When a rhombohedrally stacked H-MoTe2 bilayer (AbA/BcB from bottom to top) (under 1 GPa of vertical compressive stress, atomic planes lettered upward, capitals mark anions) is calculated with rev-vdW-DF2 (remark: not checked against measurements), the valence band maximum relative to the vacuum above is -4.978 eV and the conduction band minimum relative to the vacuum above is -4.088 eV.

We ran rev-vdW-DF2 with spin-orbit coupling on α-In2Se3-structured bilayer Ga2S3 with cation coordination 4-6-6-4 and site sequence AbBcA BaCcB from bottom to top (atomic planes listed from the bottom, A/B/C for anions and a/b/c for cations) (remark: not checked against measurements) and found that its valence band maximum relative to the vacuum above (at 0.31 of the way from Γ to M) is -5.500 eV, its share of the valence band maximum on layer 1 from the bottom is 70 %, its share of the valence band maximum on layer 2 from the bottom is 30 %, its conduction band minimum relative to the vacuum above (at Γ) is -3.969 eV, its share of the conduction band minimum on layer 1 from the bottom is 44 % and its share of the conduction band minimum on layer 2 from the bottom is 56 %.

We ran rev-vdW-DF2 with spin-orbit coupling on a 4-layer stack of InSe in AbbA BccB CbbC BccB stacking (atomic planes listed from the bottom, A/B/C for anions and a/b/c for cations) (remark: not checked against measurements) and found that its valence band maximum relative to the vacuum above (at 0.15 of the way from Γ to K) is -5.630 eV, its share of the valence band maximum on layer 1 from the bottom is 17 %, its share of the valence band maximum on layer 2 from the bottom is 35 %, its share of the valence band maximum on layer 3 from the bottom is 33 %, its share of the valence band maximum on layer 4 from the bottom is 15 % and its conduction band minimum relative to the vacuum above (at Γ) is -5.027 eV.

We ran rev-vdW-DF2 with spin-orbit coupling on 5-layer WS2 with AbA BcB AbA BaB AcA stacking (atomic planes listed from the bottom, A/B/C for anions and a/b/c for cations) (remark: not checked against measurements) and found that its valence band maximum relative to the vacuum above (at Γ) is -5.395 eV, its share of the valence band maximum on layer 1 from the bottom is 8 %, its share of the valence band maximum on layer 2 from the bottom is 35 %, its share of the valence band maximum on layer 3 from the bottom is 34 %, its share of the valence band maximum on layer 4 from the bottom is 19 % and its share of the valence band maximum on layer 5 from the bottom is 5 %.

We ran optB86b-vdW on a 5-layer stack of BN in Ab Bc Cb Ac Ca stacking (sites lettered from the bottom, anions in capitals) (remark: not checked against measurements) and found that its valence band maximum relative to the vacuum above is -6.009 eV and its conduction band minimum relative to the vacuum above is -1.899 eV.

When an R-stacked WS2(top)/MoS2(bottom) bilayer in the AbA CaC registry (sites labeled bottom to top, uppercase for anions and lowercase for cations, strained to the same lattice parameter) is calculated with rev-vdW-DF2 with spin-orbit coupling (remark: not checked against measurements), the valence band maximum relative to the vacuum above (at Γ) is -5.575 eV, the share of the valence band maximum on layer 1 from the bottom is 45 %, the share of the valence band maximum on layer 2 from the bottom is 55 %, the conduction band minimum relative to the vacuum above (at K) is -4.339 eV, the share of the conduction band minimum on layer 1 from the bottom is 100 % and the share of the conduction band minimum on layer 2 from the bottom is 0.00 %.

When the SnS monolayer (SnS structure type) (ε_armchair = +4%, zigzag axis fixed, relaxed from a polar configuration) is calculated with r²SCAN (remark: not checked against measurements), the valence band maximum relative to the vacuum above is -5.133 eV and the conduction band minimum relative to the vacuum above is -3.146 eV.

When an R-stacked bilayer of trigonal prismatic MoS2 with the top-layer anions directly above the bottom-layer metal atoms (under 2 GPa of vertical compressive stress, atomic planes lettered upward, capitals mark anions) is calculated with LDA (remark: not checked against measurements), the valence band maximum relative to the vacuum above is -5.478 eV and the conduction band minimum relative to the vacuum above is -4.504 eV.

We ran rev-vdW-DF2 with spin-orbit coupling on a parallel bilayer of ZrS2 on H-MoTe2 in AbA CaB stacking (sites labeled bottom to top, uppercase for anions and lowercase for cations, strained to the same lattice parameter) (remark: not checked against measurements; rough, as the gap is nearly or fully closed) and found that its valence band maximum relative to the vacuum above (at K) is -5.486 eV, its share of the valence band maximum on layer 1 from the bottom is 100 %, its share of the valence band maximum on layer 2 from the bottom is 0.00 %, its conduction band minimum relative to the vacuum above (at M) is -5.619 eV, its share of the conduction band minimum on layer 1 from the bottom is 1 % and its share of the conduction band minimum on layer 2 from the bottom is 99 %.

We ran LDA on a 4-layer WSe2 structure ordered AbA, BaB, AbA, BaB from bottom to top (atomic planes listed from the bottom, A/B/C for anions and a/b/c for cations) (remark: not checked against measurements) and found that its valence band maximum relative to the vacuum above is -5.087 eV and its conduction band minimum relative to the vacuum above is -4.106 eV.

When an AbC BcA-stacked parallel HfS2 bilayer (atomic planes listed from the bottom, A/B/C for anions and a/b/c for cations) is calculated with LDA (remark: not checked against measurements), the valence band maximum relative to the vacuum above is -6.360 eV and the conduction band minimum relative to the vacuum above is -5.575 eV.

When NbOI2-structured monolayer NbOBr2 (at -2% strain along the halogen-bridged axis with the other axis held, relaxed from a polar start) is calculated with PBEsol with spin-orbit coupling (remark: not checked against measurements), the valence band maximum relative to the vacuum above (at S) is -5.635 eV and the conduction band minimum relative to the vacuum above (at Y) is -4.836 eV.

When the AbA BaB configuration of single-layer MoSSe atop single-layer MoSe2 with the Se face of the Se-Mo-S sandwich in contact (sites labeled bottom to top, uppercase for anions and lowercase for cations, strained to the same lattice parameter) is calculated with HSE06 on r²SCAN+rVV10 geometries (remark: not checked against measurements), the valence band maximum relative to the vacuum above (at Γ) is -6.280 eV, the share of the valence band maximum on layer 1 from the bottom is 22 %, the share of the valence band maximum on layer 2 from the bottom is 78 %, the conduction band minimum relative to the vacuum above (at K) is -4.579 eV, the share of the conduction band minimum on layer 1 from the bottom is 0.00 % and the share of the conduction band minimum on layer 2 from the bottom is 100 %.

When a bilayer of WSSe (S-W-Se from the bottom) on MoSSe (Se-Mo-S from the bottom) in AbA CaC stacking (sites labeled bottom to top, uppercase for anions and lowercase for cations, strained to the same lattice parameter) is calculated with optB86b-vdW (remark: not checked against measurements), the valence band maximum relative to the vacuum above is -4.720 eV and the conduction band minimum relative to the vacuum above is -3.718 eV.

When single-layer In2S3 with an α-In2Se3-type structure (relaxed from a polar start, fourfold metal below and sixfold above) is calculated with GGA-PBEsol (remark: not checked against measurements; another form is lower than the polar one), the valence band maximum relative to the vacuum above is -7.025 eV and the conduction band minimum relative to the vacuum above is -5.846 eV.

When a bilayer of MoSSe (S-Mo-Se from the bottom) on WSe2 in AbA CaC stacking (sites lettered from the bottom, anions in capitals, strained to a common lattice) is calculated with optB86b-vdW (remark: not checked against measurements), the valence band maximum relative to the vacuum above is -4.565 eV and the conduction band minimum relative to the vacuum above is -3.956 eV.